Crystal & Space group & System & Functional & Vacuum work function [eV] \\
\hline
Zr3Si & P42/n & (211) surface & r2SCAN+rVV10 & 4.0 \\
GaPdZr$_4$ (211) & P4/mcc, #124 & - & DFT (r2SCAN) & 4.0 \\